Simulation summary

We ran r²SCAN+D3(BJ) on GeBi$_{6}$Te$_{10}$ (space group R$\bar{3}$m) (-1.2% (0001) biaxial strain) and found that its ε$_{⊥}$ (normal to the (0001) plane) is 1.279 %.

When Cu$_{2}$CrI$_{6}$ (space group R3) is calculated with HSE06, the maximum local spin moment is 3.201 μB.